First-principles data

[DFT-r2SCAN] Mg6Cd2SeS7 (P-4m2): bulk modulus = 59 GPa
[DFT-r2SCAN] α-HfW2O8: bulk modulus = 103 GPa; vs experiment: bulk modulus 69 GPa (α, 298 K)
[DFT-PBEsol] LiCa2AlSi2 (Ibam): bulk modulus = 53 GPa
[r²SCAN+rVV10] AgAlS2 (P3m1): bulk modulus = 88 GPa
[DFT-r2SCAN] SrIr2As2 (I4/mmm): bulk modulus = 99 GPa
[r²SCAN+rVV10] BaCaHgSb2 (Cmc21): bulk modulus = 37 GPa
[r²SCAN+rVV10] ordered W0.5Mo0.5Te0.5Se1.5 (Pmn21): bulk modulus = 47 GPa
[DFT-r2SCAN] TaW8 (I4/mmm): bulk modulus = 306 GPa
[r²SCAN+rVV10] Mg2TaN2 (R-3m): bulk modulus = 146 GPa
[DFT-r2SCAN] Rh3Cu2Al5 (R-3m): bulk modulus = 180 GPa
[DFT-r2SCAN] MgTaNb2O3 (P4/mmm): bulk modulus = 217 GPa
[r²SCAN+U] TlFeO2 (P212121): bulk modulus = 53 GPa
[DFT (LDA)] Sr2BeAl (R3m): bulk modulus = 21 GPa
[r²SCAN+rVV10] HfRu2Ir2Ga3 (I-42d): bulk modulus = 243 GPa
[DFT-r2SCAN] La3Ti2Ge4N11 (P4bm): bulk modulus = 114 GPa
[r²SCAN+rVV10] GaSi2Se (P-3m1): bulk modulus = 46 GPa
[r²SCAN+D4] 1T-TiSe2 (P-3m1): bulk modulus = 33 GPa
[DFT-r2SCAN] Mg9Ag6Sb8 (F-43m): bulk modulus = 50 GPa
[r²SCAN+rVV10] Rb4Th2(P2Se6)3 (P-1): bulk modulus = 23 GPa
[r²SCAN+U] Ni2(AsO4)F (Cc): bulk modulus = 124 GPa
[r²SCAN+rVV10] AlSi4C4N (Pmn21): bulk modulus = 226 GPa
[DFT-r2SCAN] HfMnNi4Ga2 (R-3m): bulk modulus = 169 GPa
[r²SCAN+rVV10] Ba2ZrF8 (Pnma): bulk modulus = 63 GPa
[r²SCAN+rVV10] BiIn3Te4 (I4/mmm): bulk modulus = 47 GPa
[DFT-PBEsol] MgCu2Si2 (I4/mmm): bulk modulus = 109 GPa
[DFT-r2SCAN] La2Sn2O5S2 (I4/mmm): bulk modulus = 118 GPa
[DFT-r2SCAN] zeta-V4C3: bulk modulus = 273 GPa
[DFT-PBEsol] ordered Hf0.75Ti0.25N (Pm-3m): bulk modulus = 285 GPa
[DFT-r2SCAN] La2NdTe3 (P-62m): bulk modulus = 55 GPa
[DFT-r2SCAN] tetragonal Mn2B (I4/mcm): bulk modulus = 219 GPa
[DFT-r2SCAN] rutile-type OsO2: bulk modulus = 311 GPa
[DFT-r2SCAN] TiRuBeSn (F-43m): bulk modulus = 172 GPa